Computed values

crystal & system & functional & remark & harmonic free energy of adsorption at 10 Pa (200 °C) [eV] & harmonic free energy of adsorption at 10 Pa (300 °C) [eV] & harmonic free energy of adsorption at 10 Pa (400 °C) [eV] \\
\hline
AlH$_{2}$(Me-amd) adsorbed on the Rh(111) surface & Me-amd: N,N'-dimethylacetamidinate & r2SCAN+rVV10//rev-vdW-DF2 & the same calculation in rev-vdW-DF2 missed its lab check on binding energies; a bond is so stretched that an adsorbate may be little more than its pieces; some starts fell apart, so it may be short-lived; the slab's lower magnetic state isn't used & -2.89 & -2.63 & -2.38 \\
AlCl3 adsorbed on Al-terminated θ-CuAl2(001) & - & rev-vdW-DF2 & this method missed its lab check on binding energies & -0.59 & -0.35 & -0.10 \\
HCHO adsorbed on the Ir (111) facet & - & r2SCAN+rVV10//rev-vdW-DF2 & the same calculation in rev-vdW-DF2 missed its lab check on binding energies; some starts fell apart, so it may be short-lived & 0.01 & 0.28 & 0.54 \\
HN(CH$_{3}$)$_{2}$ adsorbed on the Si-terminated CoSi$_{2}$(111) surface & - & optB88-vdW//rev-vdW-DF2 & the same calculation in rev-vdW-DF2 missed its lab check on binding energies & 0.06 & 0.32 & 0.57 \\
AlH(CH$_{3}$)Cl adsorbed on the Al-terminated Al$_{3}$Ti(110) surface & - & RPBE//rev-vdW-DF2 & the same calculation in rev-vdW-DF2 missed its lab check on binding energies; some starts fell apart, so it may be short-lived & 0.20 & 0.47 & 0.74 \\
cyclo[CH(SiI$_{3}$)CHCHCHCH] adsorbate on the Si-terminated (110) surface of Mo$_{3}$Si & - & r2SCAN+rVV10//rev-vdW-DF2 & the same calculation in rev-vdW-DF2 missed its lab check on binding energies & -0.84 & -0.55 & -0.26 \\
cyclo[CH$_{2}$CH$_{2}$CH$_{2}$CHCH] adsorbate on the Al-terminated (110) surface of Al$_{3}$Ta & - & rev-vdW-DF2 & this method missed its lab check on binding energies & 0.70 & 0.97 & 1.24 \\
SiF4 adsorbed on Si-terminated NiSi2(111) & - & r2SCAN+rVV10//rev-vdW-DF2 & the same calculation in rev-vdW-DF2 missed its lab check on binding energies & 0.83 & 1.04 & 1.24 \\
SiF$_{4}$ adsorbed on the W (110) facet & - & rev-vdW-DF2 & this method missed its lab check on binding energies & 0.85 & 1.06 & 1.26 \\
N$_{2}$ adsorbed on the Mo (110) facet & - & RPBE//rev-vdW-DF2 & the same calculation in rev-vdW-DF2 missed its lab check on binding energies & 0.39 & 0.63 & 0.87 \\
(CH$_{3}$)$_{3}$CNH$_{2}$ on Mo/N-terminated β-Mo$_{2}$N(001) & - & optB88-vdW//rev-vdW-DF2 & the same calculation in rev-vdW-DF2 missed its lab check on binding energies & -0.35 & -0.09 & 0.17 \\
AlCpCl2 adsorbed on Al-terminated γ-TiAl(110) & - & r2SCAN+rVV10//rev-vdW-DF2 & the same calculation in rev-vdW-DF2 missed its lab check on binding energies; the slab's lower magnetic state isn't used & -0.67 & -0.40 & -0.13 \\
SiH$_{2}$Cl$_{2}$/Ti$_{5}$Si$_{3}$(0001) with mixed Si/Ti termination & - & rev-vdW-DF2 & this method missed its lab check on binding energies; the program warned about an electronic state; some starts fell apart, so it may be short-lived & -1.39 & -1.13 & -0.86 \\
surface-bound Cl atom on Al-terminated RuAl(100) & - & r2SCAN+rVV10//rev-vdW-DF2 & the same calculation in rev-vdW-DF2 missed its lab check on binding energies & -3.25 & -3.05 & -2.86 \\
CH3Br adsorbed on Si-terminated hexagonal MoSi2(10-11) & - & optB88-vdW//rev-vdW-DF2 & the same calculation in rev-vdW-DF2 missed its lab check on binding energies & 0.59 & 0.80 & 1.00 \\
CH$_{3}$NCH$_{2}$/RuSi(110) (CsCl-type, Ru/Si-terminated) & - & optB88-vdW//rev-vdW-DF2 & the same calculation in rev-vdW-DF2 missed its lab check on binding energies & 0.16 & 0.45 & 0.72 \\
CHCCCH adsorbed on Si-terminated IrSi(011) (axes b < a < c) & - & optB88-vdW//rev-vdW-DF2 & the same calculation in rev-vdW-DF2 missed its lab check on binding energies & -1.39 & -1.10 & -0.81 \\
cyclo[CH(SiCl3)CHCHCHCH] adsorbed on Si-terminated C49-TiSi2(021) (axes a < c < b) & - & optB88-vdW//rev-vdW-DF2 & the same calculation in rev-vdW-DF2 missed its lab check on binding energies & 0.25 & 0.56 & 0.86 \\
Hdmap adsorbed on Ni(111) & Hdmap: 1-dimethylamino-2-propanol & r2SCAN+rVV10//rev-vdW-DF2 & the same calculation in rev-vdW-DF2 missed its lab check on binding energies & 0.02 & 0.30 & 0.57 \\
CH$_{3}$C(CH$_{2}$)CH$_{3}$ adsorbed on the Si-terminated TaSi$_{2}$(10$\bar{1}$2) surface & - & rev-vdW-DF2 & this method missed its lab check on binding energies & 0.43 & 0.71 & 0.99 \\
CoH(PF$_{3}$)$_{4}$/CoAl(110) with mixed Al/Co termination & - & rev-vdW-DF2 & this method missed its lab check on binding energies & 0.84 & 1.11 & 1.38 \\
Pt(CH3)2(cod) adsorbed on Si-terminated PtSi(011) (axes b < a < c) & cod: 1,5-cyclooctadiene & optB88-vdW//rev-vdW-DF2 & the same calculation in rev-vdW-DF2 missed its lab check on binding energies & -0.68 & -0.38 & -0.09 \\
Al(CH3)F2 adsorbed on Al/Ni-terminated NiAl(110) & - & rev-vdW-DF2 & this method missed its lab check on binding energies & -0.40 & -0.13 & 0.14 \\
Hhfac adsorbed on Cu(111) & Hhfac: hexafluoroacetylacetone (enol) & r2SCAN+rVV10//rev-vdW-DF2 & the same calculation in rev-vdW-DF2 missed its lab check on binding energies & 0.66 & 0.92 & 1.18 \\